First-principles data

formula	space group	case	expt.	method	remark	result
CsKSe	F-43m	-	-	PBEsol+SOC	-	mean electron mass 0.33 m_e
ordered Ge0.375Si0.625	R3m	-	-	r²SCAN	-	lowest optical phonon at the zone centre (negative if imaginary) 72.04 cm⁻¹
BN	F-43m	-1% uniaxial strain along [001]	unstrained BN (cubic, F-43m): static permittivity = 7.1 (300 K, IR reflectivity)	r2SCAN+D3(BJ)	-	static permittivity 7
NbV3Fe4Sb4	P-43m	-	-	r²SCAN	-	mean lattice thermal conductivity at 300 K 18.63 W/(m K); mean lattice thermal conductivity at 300 K with a single isotope of each element 18.76 W/(m K)
V2Mn3Al	Cmmm	-0.8% strain applied along the [100] axis	-	r²SCAN	doubtful	lattice constant a 4.211 Å; lattice constant b 12.73 Å; lattice constant c 3.043 Å; density 5.980 g/cm³; mean distance to the nearest neighbour 2.583 Å; shortest distance from Mn to its first shell of neighbours 2.568 Å
Mo4TeSSe6	Cm	-	-	rVV10	-	bulk modulus 49 GPa
MgYScAl	F-43m	-	-	LDA	-	calculated band gap 0.0 eV
C3BrN	P21/m	-	-	HSE06+D3	-	lattice constant a 5.294 Å; lattice constant b 6.486 Å; lattice constant c 5.969 Å; density 2.115 g/cm³; mean distance to the nearest neighbour 1.300 Å; β of the conventional cell 95.18 °